Relaxed structures from a DFT study of Mg on Si's site next to interstitial C in SiC (P63mc)

They can include metastable forms and reference structures, such as a clean host or a free molecule. Learned potentials proposed many of the starting structures, and made any amorphous part.

A periodic cell (C201MgSi199), relaxed in HSE06:
401
Lattice="15.3638 0 0 -7.6819 13.3055 0 0 0 20.1123" pbc="T T T"
Si 0 0 -0.002
Si 3.072 0 0
Si 1.535 2.663 0.001
Si -3.071 5.324 -0.001
Si 0 5.323 0
Si 3.071 5.324 0
Si -4.608 7.983 0
Si -1.536 7.983 0.001
Si 1.536 7.983 -0.001
Si -6.146 10.643 0
Si -3.073 10.643 0.002
Si 0 10.642 -0.001
C 0.004 0.001 1.883
C 3.075 0 1.885
C 6.148 0.002 1.882
C 9.224 0 1.879
C 12.3 0.001 1.873
C -1.531 2.663 1.881
C 1.537 2.664 1.885
C 4.609 2.663 1.882
C 7.684 2.666 1.877
C 10.761 2.664 1.877
C -3.068 5.325 1.884
C 0.002 5.324 1.886
C 3.073 5.325 1.885
C 6.144 5.326 1.878
C 9.224 5.327 1.877
C -4.605 7.987 1.885
C -1.534 7.985 1.887
C 1.538 7.985 1.886
C 4.609 7.984 1.881
C 7.684 7.985 1.88
C -6.143 10.645 1.885
C -3.07 10.646 1.888
C 0.002 10.644 1.884
C 3.076 10.64 1.877
C 6.149 10.644 1.881
Si 0.003 1.775 2.511
Si 3.073 1.775 2.51
Si 6.147 1.778 2.503
Si 9.224 1.78 2.495
Si 12.298 1.775 2.503
Si -1.533 4.437 2.513
Si 1.538 4.437 2.515
Si 4.61 4.438 2.511
Si 7.685 4.445 2.497
Si 10.759 4.439 2.507
Si -3.07 7.098 2.514
Si 0.002 7.098 2.515
Si 3.075 7.098 2.514
Si 6.147 7.1 2.507
Si 9.221 7.101 2.508
Si -4.606 9.759 2.514
Si -1.534 9.759 2.515
Si 1.539 9.759 2.512
Si 4.613 9.757 2.508
Si 7.685 9.758 2.511
Si -6.142 12.419 2.512
Si -3.07 12.421 2.51
Si 0.002 12.419 2.502
Si 3.087 12.415 2.49
Si 6.152 12.417 2.506
C 0.005 1.774 4.402
C 3.072 1.774 4.398
C 6.15 1.782 4.394
C 9.227 1.78 4.383
C 12.303 1.772 4.391
C -1.532 4.437 4.405
C 1.539 4.437 4.406
C 4.611 4.438 4.401
C 10.761 4.439 4.397
C 7.687 4.458 4.379
C -3.068 7.1 4.406
C 0.003 7.1 4.407
C 3.075 7.099 4.406
C 6.148 7.105 4.395
C 9.224 7.107 4.395
C -4.602 9.763 4.406
C -1.532 9.762 4.409
C 1.54 9.762 4.407
C 4.616 9.757 4.399
C 7.688 9.759 4.402
C -6.139 12.418 4.403
C -3.068 12.423 4.406
C 0.007 12.422 4.394
C 3.101 12.41 4.372
C 6.159 12.416 4.396
Si 0.008 0 5.021
Si 3.074 0.003 5.024
Si 6.148 0.007 5.005
Si 12.31 -0.001 5.01
Si -1.529 2.662 5.023
Si 1.539 2.662 5.025
Si 4.605 2.662 5.018
Si 7.689 2.694 4.983
Si 10.769 2.662 5.009
Si -3.069 5.325 5.027
Si 0.003 5.324 5.028
Si 3.076 5.324 5.028
Si 6.148 5.334 5.015
Si 9.226 5.336 5.013
Si -4.605 7.989 5.025
Si -1.533 7.986 5.028
Si 1.54 7.986 5.027
Si 4.614 7.985 5.023
Si 7.686 7.986 5.023
Si -6.141 10.645 5.026
Si -3.068 10.649 5.029
Si 0.003 10.65 5.025
Si 3.085 10.644 5.015
Si 6.153 10.644 5.022
Si 1.573 13.297 4.955
C 1.6 13.285 6.824
C 3.079 -0.001 6.912
C 6.171 0.022 6.918
C -1.526 2.662 6.908
C 1.537 2.662 6.911
C 4.598 2.654 6.895
C 7.694 2.716 6.863
C 10.778 2.656 6.885
C -3.067 5.327 6.912
C 0.003 5.327 6.913
C 3.074 5.325 6.914
C 6.147 5.338 6.888
C 9.228 5.343 6.886
C -4.603 7.994 6.91
C -1.533 7.992 6.916
C 1.538 7.991 6.914
C 4.611 7.988 6.908
C 7.686 7.985 6.909
C -6.142 10.644 6.912
C 3.085 10.647 6.904
C 6.154 10.642 6.908
C -3.065 10.658 6.918
C 0.002 10.657 6.922
C -7.67 13.302 6.907
C 4.637 13.3 6.896
Si 7.764 0.928 7.261
Si 1.538 0.89 7.54
Si 4.605 0.897 7.541
Si 10.8 0.891 7.513
Si 13.847 0.889 7.535
Si 0.004 3.552 7.542
Si 3.069 3.55 7.548
Si 6.112 3.571 7.535
Si 9.265 3.577 7.53
Si 12.304 3.551 7.543
Si -1.533 6.214 7.543
Si 1.539 6.214 7.543
Si 4.612 6.215 7.542
Si 7.686 6.205 7.533
Si 10.759 6.218 7.542
Si -3.071 8.877 7.542
Si 0.003 8.877 7.545
Si 3.079 8.873 7.537
Si 6.15 8.868 7.539
Si 9.22 8.869 7.541
Si -4.612 11.533 7.544
Si 1.553 11.534 7.515
Si 4.625 11.531 7.535
Si 7.687 11.53 7.54
Si -1.535 11.548 7.551
C 8.231 1.001 9.08
C 5.945 3.639 9.344
C 9.419 3.642 9.342
C 1.505 0.891 9.433
C 4.503 0.892 9.442
C 10.875 0.893 9.42
C 13.86 0.891 9.429
C 0.001 3.557 9.433
C 3.021 3.552 9.439
C 12.345 3.554 9.433
C -1.53 6.223 9.434
C 1.529 6.223 9.434
C 4.584 6.248 9.433
C 7.68 6.194 9.426
C 10.776 6.244 9.433
C -3.077 8.868 9.435
C -0.002 8.893 9.437
C 3.067 8.882 9.429
C 6.147 8.866 9.432
C 9.213 8.865 9.434
C -4.628 11.525 9.441
C 1.549 11.543 9.42
C 4.623 11.528 9.431
C 7.68 11.527 9.434
C -1.578 11.515 9.457
C 7.208 0.786 9.723
Si 10.798 2.693 10.04
Si 6.105 5.325 10.033
Si 9.254 5.326 10.034
Si -1.515 2.667 10.057
Si 1.515 2.667 10.061
Si 4.57 2.694 10.052
Mg 7.681 2.933 10.129
Si -3.065 5.329 10.051
Si 0 5.329 10.055
Si 3.063 5.329 10.052
Si -4.61 7.987 10.059
Si -1.536 7.99 10.058
Si 1.533 7.993 10.056
Si 4.601 7.995 10.056
Si 7.679 7.964 10.052
Si -3.112 10.609 10.07
Si 3.09 10.635 10.053
Si 6.152 10.632 10.056
Si 9.203 10.63 10.061
Si -0.006 10.661 10.068
Si 1.782 13.243 10.095
Si -4.688 13.298 10.067
Si 4.681 13.299 10.059
Si 7.68 13.299 10.059
Si -1.888 13.166 10.239
C 9.213 0.006 11.934
C -1.535 2.658 11.944
C 1.525 2.657 11.947
C 4.594 2.656 11.948
C 10.756 2.657 11.938
C -0.004 5.323 11.942
C 3.066 5.322 11.942
C 6.138 5.312 11.938
C 9.211 5.308 11.938
C 12.289 5.321 11.94
C -1.541 7.985 11.944
C 1.531 7.987 11.941
C 4.603 7.984 11.942
C 7.676 7.973 11.941
C 10.746 7.976 11.945
C -0.008 10.648 11.947
C 3.069 10.645 11.94
C 6.142 10.638 11.943
C 9.207 10.635 11.948
C 4.614 13.301 11.945
C 7.673 13.3 11.946
C -3.095 10.632 11.958
C -4.634 13.294 11.958
C -1.61 13.272 12.05
C 7.664 2.638 12.151
Si -0.006 1.77 12.578
Si 3.061 1.773 12.58
Si 6.129 1.784 12.622
Si 9.207 1.792 12.598
Si 12.288 1.777 12.571
Si -1.54 4.434 12.57
Si 1.532 4.434 12.571
Si 4.604 4.431 12.572
Si 7.671 4.416 12.607
Si 10.748 4.43 12.568
Si -3.079 7.091 12.571
Si -0.004 7.096 12.571
Si 3.068 7.094 12.57
Si 6.139 7.083 12.567
Si 9.21 7.078 12.568
Si -4.628 9.739 12.583
Si 7.673 9.743 12.573
Si -1.548 9.753 12.579
Si 1.533 9.756 12.573
Si 4.607 9.752 12.573
Si -6.167 12.408 12.584
Si -3.133 12.385 12.647
Si -0.016 12.413 12.582
Si 3.08 12.414 12.583
Si 6.144 12.41 12.579
C -0.005 1.769 14.468
C 3.061 1.768 14.473
C 6.114 1.76 14.509
C 9.235 1.76 14.492
C 12.292 1.771 14.464
C -1.54 4.433 14.462
C 1.531 4.433 14.464
C 4.604 4.431 14.469
C 10.75 4.431 14.465
C 7.676 4.453 14.497
C -3.077 7.094 14.464
C -0.005 7.096 14.463
C 3.067 7.095 14.462
C 6.138 7.094 14.462
C 9.214 7.092 14.463
C -4.619 9.749 14.473
C -1.544 9.758 14.469
C 1.531 9.758 14.463
C 4.603 9.756 14.464
C 7.675 9.751 14.465
C -6.158 12.411 14.473
C -3.101 12.401 14.512
C -0.005 12.422 14.47
C 3.069 12.415 14.467
C 6.141 12.413 14.468
Si 9.218 0 15.099
Si 12.289 0 15.086
Si 1.529 2.659 15.088
Si 4.594 2.658 15.103
Si 7.676 2.657 15.076
Si 10.757 2.657 15.094
Si 13.824 2.66 15.085
Si -0.004 5.32 15.083
Si 3.069 5.319 15.084
Si 6.139 5.323 15.095
Si 9.214 5.322 15.094
Si 12.286 5.318 15.083
Si -1.541 7.98 15.086
Si 1.532 7.981 15.083
Si 4.605 7.98 15.082
Si 7.676 7.976 15.083
Si 10.748 7.975 15.087
Si -3.086 10.629 15.106
Si -0.005 10.645 15.088
Si 3.069 10.641 15.086
Si 6.141 10.639 15.086
Si 9.209 10.637 15.091
Si -4.63 13.304 15.106
Si -1.552 13.301 15.106
Si 7.674 13.303 15.091
C 3.064 -0.001 16.985
C 1.531 2.661 16.974
C 4.599 2.662 16.984
C 7.679 2.659 16.972
C 10.757 2.662 16.978
C 13.825 2.661 16.971
C -3.074 5.322 16.971
C -0.003 5.322 16.97
C 3.068 5.322 16.971
C 6.138 5.323 16.979
C 9.22 5.322 16.978
C -1.539 7.982 16.972
C 1.533 7.983 16.969
C 4.605 7.982 16.969
C 7.679 7.98 16.97
C 10.752 7.979 16.973
C -3.078 10.636 16.985
C -0.004 10.642 16.973
C 3.069 10.643 16.97
C 6.143 10.642 16.971
C 9.214 10.641 16.975
C -1.541 13.297 16.986
C 1.534 13.3 16.98
C 4.606 13.304 16.971
C 7.678 13.304 16.975
Si 1.53 0.889 17.606
Si 4.604 0.887 17.606
Si 7.679 0.887 17.601
Si 10.753 0.887 17.6
Si 13.825 0.888 17.598
Si -0.003 3.549 17.599
Si 3.067 3.55 17.605
Si 6.143 3.547 17.599
Si 9.216 3.546 17.598
Si 12.291 3.549 17.601
Si -1.538 6.208 17.599
Si 1.533 6.209 17.598
Si 4.604 6.208 17.601
Si 7.679 6.206 17.6
Si 10.754 6.207 17.602
Si -3.076 8.864 17.605
Si -0.003 8.868 17.599
Si 3.07 8.868 17.596
Si 6.143 8.867 17.597
Si 9.215 8.866 17.6
Si -4.614 11.528 17.606
Si -1.54 11.526 17.607
Si 1.533 11.528 17.602
Si 4.607 11.529 17.597
Si 7.678 11.529 17.601
C 1.535 0.889 19.495
C 4.608 0.887 19.495
C 7.682 0.887 19.492
C 10.756 0.887 19.489
C 13.829 0.889 19.488
C 6.144 3.548 19.49
C 9.219 3.548 19.489
C 0 3.55 19.49
C 3.069 3.55 19.494
C 12.294 3.55 19.49
C -1.536 6.21 19.491
C 1.535 6.21 19.49
C 4.606 6.21 19.491
C 7.681 6.209 19.49
C 10.757 6.21 19.492
C -3.072 8.869 19.495
C -0.001 8.869 19.491
C 3.072 8.869 19.487
C 6.145 8.869 19.488
C 9.219 8.869 19.491
C -4.61 11.53 19.495
C -1.537 11.529 19.496
C 1.536 11.529 19.491
C 4.609 11.53 19.487
C 7.682 11.531 19.491
Si 6.145 0 20.11
Si 9.219 -0.001 20.106
Si 12.294 0 20.104
Si -1.535 2.663 20.109
Si 4.608 2.663 20.11
Si 7.682 2.663 20.106
Si 10.757 2.663 20.105
Si 6.143 5.323 20.107
Si 9.22 5.323 20.106
Si 4.608 7.983 20.109
Si 7.682 7.983 20.109
Si 3.073 10.641 20.106
Si 6.146 10.643 20.108

A periodic cell (C201MgSi199), relaxed in HSE06:
401
Lattice="15.3638 0 0 -7.6819 13.3055 0 0 0 20.1123" pbc="T T T"
Si 0 0.001 0.001
Si -1.534 2.664 -0.001
Si 1.534 2.664 -0.001
Si -3.07 5.325 -0.002
Si 0 5.324 0
Si 3.07 5.325 -0.002
Si -1.536 7.982 0.001
Si 1.536 7.982 0.001
Si -6.146 10.644 -0.001
Si 0 10.641 -0.001
Si 6.146 10.644 -0.001
C 0 0.004 1.886
C 3.068 0.004 1.878
C 6.143 0.003 1.876
C 9.22 0.003 1.876
C 12.295 0.004 1.878
C -1.534 2.666 1.884
C 1.534 2.666 1.884
C 4.603 2.668 1.874
C 7.682 2.673 1.869
C 10.76 2.668 1.874
C -3.07 5.328 1.883
C 0 5.327 1.886
C 3.07 5.328 1.883
C 6.138 5.335 1.866
C 9.226 5.335 1.866
C -4.606 7.99 1.882
C -1.536 7.987 1.887
C 1.535 7.987 1.887
C 4.606 7.99 1.882
C 7.682 7.991 1.877
C -6.146 10.648 1.885
C -3.073 10.645 1.882
C 0 10.645 1.884
C 3.072 10.645 1.882
C 6.145 10.648 1.885
Si 0 1.778 2.513
Si 3.069 1.778 2.505
Si 6.141 1.784 2.485
Si 9.222 1.784 2.485
Si 12.294 1.778 2.505
Si -1.536 4.44 2.514
Si 1.535 4.44 2.514
Si 4.607 4.443 2.504
Si 10.756 4.443 2.504
Si 7.682 4.463 2.473
Si -3.073 7.101 2.514
Si 0 7.1 2.516
Si 3.072 7.101 2.514
Si 6.144 7.108 2.503
Si 9.22 7.108 2.503
Si -4.61 9.762 2.512
Si -1.537 9.761 2.513
Si 1.536 9.761 2.513
Si 4.609 9.762 2.512
Si 7.682 9.763 2.512
Si -6.147 12.422 2.512
Si -3.081 12.42 2.495
Si 0 12.42 2.494
Si 3.08 12.42 2.495
Si 6.147 12.422 2.512
C 7.682 4.492 4.342
C 0 1.779 4.404
C 3.068 1.778 4.394
C 6.144 1.79 4.37
C 9.22 1.79 4.37
C 12.296 1.778 4.394
C -1.536 4.441 4.405
C 1.536 4.441 4.405
C 4.608 4.445 4.394
C 10.755 4.445 4.394
C -3.072 7.104 4.406
C 0 7.102 4.408
C 3.071 7.104 4.406
C 6.142 7.118 4.39
C 9.221 7.118 4.39
C -4.608 9.767 4.404
C -1.536 9.766 4.408
C 1.535 9.766 4.408
C 4.607 9.767 4.404
C 7.682 9.768 4.403
C -6.147 12.424 4.405
C -3.089 12.419 4.382
C 0 12.425 4.385
C 3.088 12.419 4.382
C 6.147 12.424 4.405
Si 7.682 2.736 4.921
Si 0 0.006 5.026
Si 3.066 0.008 5.021
Si 6.122 0.003 4.953
Si 9.241 0.003 4.953
Si 12.297 0.008 5.021
Si -1.535 2.666 5.025
Si 1.535 2.666 5.025
Si 4.602 2.668 5.007
Si 10.762 2.668 5.007
Si -3.073 5.328 5.026
Si 0 5.327 5.028
Si 3.073 5.328 5.026
Si 6.143 5.349 5.003
Si 9.22 5.349 5.003
Si -4.608 7.994 5.024
Si -1.536 7.989 5.029
Si 1.536 7.989 5.029
Si 4.608 7.994 5.024
Si 7.682 7.995 5.02
Si -6.146 10.651 5.026
Si -3.075 10.651 5.023
Si 0 10.653 5.025
Si 3.074 10.651 5.023
Si 6.146 10.651 5.026
C 6.125 0.01 6.844
C 9.239 0.01 6.843
C 7.682 2.78 6.767
C 0 0.004 6.913
C 3.074 0.005 6.913
C 12.29 0.005 6.913
C -1.535 2.664 6.91
C 1.534 2.664 6.91
C 4.597 2.66 6.885
C 10.766 2.66 6.885
C -3.073 5.328 6.912
C 0 5.327 6.914
C 3.072 5.328 6.912
C 6.141 5.356 6.876
C 9.222 5.356 6.876
C -4.605 7.999 6.908
C -1.535 7.992 6.916
C 1.535 7.992 6.916
C 4.604 7.999 6.908
C 7.682 7.996 6.906
C -6.145 10.651 6.913
C -3.069 10.662 6.914
C 0 10.661 6.923
C 3.068 10.661 6.914
C 6.145 10.651 6.913
Si 7.682 0.99 7.088
Si 1.534 0.893 7.541
Si 4.607 0.901 7.53
Si 10.756 0.901 7.53
Si 13.829 0.893 7.541
Si 0 3.551 7.543
Si 3.07 3.551 7.545
Si 6.112 3.589 7.51
Si 9.251 3.589 7.51
Si 12.293 3.551 7.545
Si -1.537 6.213 7.544
Si 1.537 6.213 7.544
Si 4.608 6.223 7.539
Si 7.682 6.217 7.527
Si 10.755 6.223 7.539
Si -3.072 8.88 7.542
Si 0 8.876 7.547
Si 3.071 8.88 7.542
Si 6.145 8.876 7.54
Si 9.218 8.876 7.54
Si -4.612 11.537 7.543
Si -1.536 11.55 7.538
Si 1.535 11.55 7.538
Si 4.612 11.537 7.543
Si 7.682 11.535 7.543
C 7.683 1.025 8.846
C 5.971 3.636 9.326
C 9.392 3.636 9.326
C 1.531 0.886 9.435
C 4.611 0.877 9.443
C 10.752 0.877 9.442
C 13.833 0.886 9.435
C 0 3.547 9.434
C 3.037 3.539 9.436
C 12.326 3.539 9.436
C -1.534 6.211 9.434
C 1.533 6.211 9.434
C 4.592 6.241 9.43
C 7.682 6.203 9.419
C 10.772 6.241 9.43
C -3.072 8.87 9.435
C 0 8.873 9.439
C 3.071 8.87 9.435
C 6.146 8.87 9.433
C 9.217 8.87 9.433
C -4.615 11.528 9.438
C -1.554 11.51 9.448
C 1.554 11.51 9.448
C 4.614 11.528 9.438
C 7.682 11.53 9.435
C 7.681 0.544 9.97
Si 4.601 2.687 10.043
Si 10.762 2.687 10.043
Si 6.119 5.32 10.025
Si 9.244 5.32 10.025
Si 7.682 7.97 10.05
Si -1.525 2.662 10.06
Si 1.524 2.662 10.06
Mg 7.682 2.868 10.123
Si 0 5.32 10.055
Si 3.072 5.32 10.05
Si 12.291 5.32 10.05
Si -4.608 7.987 10.056
Si -1.538 7.979 10.059
Si 1.537 7.979 10.059
Si 4.607 7.987 10.056
Si -3.097 10.617 10.067
Si 0 10.633 10.075
Si 3.097 10.617 10.067
Si 6.152 10.637 10.059
Si 9.211 10.637 10.059
Si -4.631 13.3 10.065
Si 4.631 13.3 10.065
Si 7.682 13.3 10.059
Si -1.733 13.172 10.23
Si 1.732 13.172 10.229
C 4.609 2.649 11.944
C 10.754 2.649 11.944
C 1.533 2.653 11.946
C 13.83 2.653 11.946
C 0 5.317 11.942
C 3.073 5.314 11.94
C 6.149 5.301 11.931
C 9.214 5.301 11.931
C 12.29 5.314 11.94
C -1.538 7.978 11.944
C 1.537 7.978 11.944
C 4.613 7.973 11.943
C 7.682 7.97 11.938
C 10.75 7.972 11.943
C 6.148 10.635 11.946
C 9.215 10.635 11.946
C 7.682 13.299 11.945
C -3.085 10.63 11.956
C 0 10.638 11.957
C 3.084 10.63 11.956
C -4.618 13.295 11.954
C 4.618 13.295 11.954
C -1.59 13.265 12.058
C 1.589 13.265 12.058
C 7.682 2.613 12.153
Si 0 1.769 12.577
Si 3.073 1.771 12.576
Si 6.139 1.771 12.629
Si 9.224 1.772 12.629
Si 12.291 1.771 12.576
Si -1.538 4.429 12.57
Si 1.537 4.429 12.57
Si 4.614 4.424 12.568
Si 7.682 4.401 12.598
Si 10.75 4.424 12.568
Si -3.077 7.086 12.57
Si 0 7.089 12.572
Si 3.076 7.086 12.57
Si 6.149 7.073 12.564
Si 9.214 7.072 12.564
Si -4.62 9.738 12.58
Si -1.543 9.746 12.583
Si 1.542 9.746 12.583
Si 4.619 9.738 12.579
Si 7.682 9.742 12.572
Si -6.155 12.409 12.578
Si -3.119 12.385 12.64
Si 0 12.396 12.625
Si 3.118 12.385 12.639
Si 6.154 12.409 12.578
C 0 1.767 14.467
C 3.068 1.765 14.47
C 6.121 1.754 14.514
C 9.242 1.754 14.514
C 12.295 1.765 14.47
C -1.536 4.43 14.463
C 1.536 4.43 14.463
C 4.609 4.426 14.466
C 7.682 4.443 14.492
C 10.754 4.426 14.466
C -3.073 7.089 14.463
C 0 7.091 14.464
C 3.073 7.089 14.463
C 6.145 7.087 14.46
C 9.218 7.087 14.46
C -4.614 9.746 14.47
C 4.613 9.746 14.47
C 7.682 9.748 14.464
C -1.539 9.752 14.473
C 1.538 9.752 14.473
C -6.15 12.41 14.469
C -3.093 12.398 14.509
C 0 12.41 14.5
C 3.093 12.398 14.509
C 6.149 12.41 14.469
Si -1.535 2.656 15.086
Si 1.534 2.656 15.086
Si 4.6 2.654 15.102
Si 7.682 2.652 15.083
Si 10.763 2.654 15.102
Si 0 5.316 15.083
Si 3.074 5.314 15.083
Si 6.145 5.317 15.091
Si 9.218 5.317 15.091
Si 12.289 5.314 15.083
Si -1.538 7.974 15.086
Si 1.537 7.974 15.086
Si 4.612 7.972 15.084
Si 7.682 7.972 15.08
Si 10.751 7.972 15.084
Si -3.081 10.626 15.104
Si 0 10.633 15.101
Si 3.08 10.626 15.104
Si 6.148 10.636 15.088
Si 9.215 10.636 15.088
Si -4.622 13.301 15.103
Si -1.549 13.295 15.114
Si 1.548 13.295 15.114
Si 4.622 13.301 15.103
Si 7.682 13.3 15.09
C -1.535 2.659 16.972
C 1.534 2.659 16.972
C 4.601 2.66 16.984
C 7.682 2.656 16.976
C 10.762 2.66 16.984
C -3.071 5.319 16.97
C 0 5.319 16.97
C 3.07 5.319 16.97
C 6.141 5.32 16.976
C 9.222 5.32 16.976
C -1.537 7.978 16.972
C 1.536 7.978 16.972
C 4.609 7.978 16.97
C 7.682 7.979 16.967
C 10.754 7.978 16.97
C -3.075 10.634 16.984
C 0 10.636 16.982
C 3.074 10.634 16.984
C 6.146 10.64 16.973
C 9.217 10.64 16.973
C -4.615 13.303 16.983
C -1.54 13.295 16.991
C 1.539 13.295 16.991
C 4.615 13.303 16.983
C 7.682 13.303 16.975
Si 1.533 0.887 17.604
Si 4.605 0.885 17.606
Si 7.682 0.884 17.604
Si 10.758 0.885 17.606
Si 13.83 0.887 17.604
Si 0 3.547 17.599
Si 3.068 3.548 17.603
Si 6.144 3.545 17.598
Si 9.219 3.545 17.598
Si 12.295 3.548 17.603
Si -1.536 6.205 17.599
Si 1.535 6.205 17.599
Si 4.606 6.206 17.598
Si 7.682 6.206 17.596
Si 10.757 6.206 17.598
Si -3.074 8.862 17.603
Si 0 8.862 17.603
Si 3.073 8.862 17.603
Si 6.145 8.865 17.597
Si 9.218 8.865 17.597
Si -4.612 11.527 17.604
Si -1.538 11.523 17.609
Si 1.537 11.523 17.609
Si 4.611 11.527 17.604
Si 7.682 11.529 17.601
C 1.533 0.89 19.493
C 4.606 0.888 19.493
C 7.682 0.887 19.492
C 10.757 0.888 19.493
C 13.83 0.89 19.493
C 0 3.551 19.49
C 3.068 3.552 19.491
C 6.143 3.55 19.487
C 9.22 3.55 19.487
C 12.295 3.552 19.491
C -1.535 6.21 19.491
C 1.534 6.21 19.491
C 4.604 6.212 19.487
C 7.682 6.211 19.486
C 10.76 6.212 19.487
C -3.072 8.868 19.492
C 0 8.867 19.493
C 3.071 8.868 19.492
C 6.144 8.871 19.489
C 9.219 8.871 19.489
C -4.61 11.531 19.493
C -1.537 11.528 19.496
C 1.536 11.528 19.496
C 4.609 11.531 19.493
C 7.682 11.532 19.492
Si 3.069 0.001 20.108
Si 6.144 0 20.105
Si 9.219 0 20.105
Si 12.294 0.001 20.108
Si 4.605 2.665 20.104
Si 7.682 2.666 20.1
Si 10.758 2.665 20.104
Si 6.141 5.327 20.099
Si 9.222 5.327 20.099
Si -4.608 7.984 20.109
Si 4.607 7.984 20.109
Si 7.682 7.985 20.106
Si -3.074 10.641 20.11
Si 3.073 10.641 20.11
